First-principles data

When a neutral S vacancy (site 3 of 4) in ZrTaMo2S8 (P-6m2) (36-atom cell) is calculated with r²SCAN+rVV10 (remark: doubtful: the cells may differ in a second way, such as a distortion that only some of them made, so their differences needn't come from the stated change), the density of states within about 0.4 eV of the Fermi energy is 0.354 states/eV per atom.
When a neutral Y vacancy defect in ZnAgYLa (P4mm, No. 99) (32-atom cell) is calculated with PBEsol, the density of states within about 0.4 eV of the Fermi energy is 0.906 states/eV per atom.
We ran PBEsol on Ba8Pt3Pd2 (C2/m) and found that its density of states within about 0.4 eV of the Fermi energy is 0.523 states/eV per atom, its Hill shear modulus is 10.30 GPa, its Hill Young's modulus E_H is 27.16 GPa, its ν_VRH is 0.318, its polycrystalline longitudinal sound velocity is 2.467 km s⁻¹ and its S-wave velocity of the polycrystalline material is 1.273 km s⁻¹.
We ran r2SCAN on NiBa2Ge (R3m, No. 160) and found that its density of states within about 0.4 eV of the Fermi energy is 0.845 states/eV per atom.
We ran OFR2 on neutral antisite Si on the Ni sublattice in Ni4TiHf2Si4 (Immm, No. 71) (33-atom cell) and found that its density of states within about 0.4 eV of the Fermi energy is 0.465 states/eV per atom.
We ran HSE06 on a P substitutional on N in Co2RhFeN (P2/m, No. 10) (1 in 6) and found that its density of states within about 0.4 eV of the Fermi energy is 0.247 states/eV per atom, its spin polarisation near the Fermi level is -42.94 %, its cell spin magnetic moment is 46.38 Bohr magnetons and its largest local spin magnetic moment μ_spin is 3.500 Bohr magnetons.
We ran r2SCAN on La substituting for Ba (5-fold site) in Ba4Au3 (P-1) (1 in 20) and found that its density of states within about 0.4 eV of the Fermi energy is 0.746 states/eV per atom.
When a neutral Hf vacancy defect (site 1 of 2) in Hf4ScN5 (R-3m, No. 166) (30-atom cell) is calculated with MS1, the density of states within about 0.4 eV of the Fermi energy is 0.222 states/eV per atom.
When Co4LaB (P6/mmm, No. 191) is calculated with HSE12s (remark: doubtful: it relaxed to a cell whose proportions differ from the given one's by over 8%), the density of states within about 0.4 eV of the Fermi energy is 0.460 states/eV per atom, the spin polarisation near the Fermi level is -14.42 % and the largest local spin magnetic moment μ_spin is 2.527 Bohr magnetons.
We ran PBEsol on a neutral Ca interstitial in ZnCu3Ca2Ge4 (P-4m2, No. 115) (30-atom cell) and found that its density of states within about 0.4 eV of the Fermi energy is 0.305 states/eV per atom.
When a Ga substitutional on Sc (next to 3 As, 2 S and 1 Sb) in Sc6SbAs3S2 (P-1, No. 2) (1 in 18) is calculated with HSE06, the density of states within about 0.4 eV of the Fermi energy is 0.236 states/eV per atom.
We ran r2SCAN on Co4Cu (P-6m2) and found that its density of states within about 0.4 eV of the Fermi energy is 0.793 states/eV per atom, its spin polarisation near the Fermi level is -66.22 % and its largest local spin magnetic moment μ_spin is 1.868 Bohr magnetons.
When Ni2TeSe3 (R-3m, No. 166) is calculated with optPBE-vdW, the density of states within about 0.4 eV of the Fermi energy is 0.604 states/eV per atom.
We ran AM05 on an In substitutional on Nb in NbS (niobium(II) sulfide) (P3m1, No. 156) (1 in 18) and found that its density of states within about 0.4 eV of the Fermi energy is 0.641 states/eV per atom.
When a Cd substitutional on Zn in ZnCu3 (I4/mmm, No. 139) (1 in 9) is calculated with r²SCAN+D3(BJ)-ATM, the density of states within about 0.4 eV of the Fermi energy is 0.271 states/eV per atom.
We ran SOGGA11 on Hg substituting for Al in Ba2Al (I4/mmm) (1 in 9) (remark: doubtful: it relaxed to a cell whose proportions differ from the given one's by over 8%) and found that its density of states within about 0.4 eV of the Fermi energy is 0.995 states/eV per atom.
We ran HSE06 on neutral antisite Ti on the Ru sublattice in ZnRhRuTi (P4mm, No. 99) (32-atom cell) and found that its density of states within about 0.4 eV of the Fermi energy is 0.313 states/eV per atom.
We ran PBEsol on Rh2AuIr13 (Pmma, No. 51) (middle pair) and found that its density of states within about 0.4 eV of the Fermi energy is 0.963 states/eV per atom.
We ran r²SCAN+SOC on Au2CaSr2 (P4/mbm, No. 127) and found that its density of states within about 0.4 eV of the Fermi energy is 0.590 states/eV per atom.
When an In substitutional on Mg in Ga2Mg (I4/mmm, No. 139) (1 in 9) is calculated with r²SCAN-L, the density of states within about 0.4 eV of the Fermi energy is 0.395 states/eV per atom.
We ran r²SCAN+SOC on Pd4Mo4V3Ti (I4mm, No. 107) and found that its density of states within about 0.4 eV of the Fermi energy is 0.753 states/eV per atom and its excess enthalpy over a mechanical mixture of P4/nmm VMoPd and P4/nmm TiMoPd is -5.995 meV atom⁻¹.
We ran optB88-vdW on TaTi2Sb (P4_2/mmc, No. 131) and found that its density of states within about 0.4 eV of the Fermi energy is 1.303 states/eV per atom.
We ran HISS on SrPdSb (P63/mmc) and found that its density of states within about 0.4 eV of the Fermi energy is 0.508 states/eV per atom.
We ran MS1 on Mo10WTi3Ta2 (Pmmm, No. 47) and found that its density of states within about 0.4 eV of the Fermi energy is 0.814 states/eV per atom.